Q: What does r2SCAN give for chalcopyrite AgAlS₂ (ε_biax = +2.4% in the (001) plane) (remark: without LO-TO splitting)?
A: The highest Γ-point phonon frequency is 441 cm-1.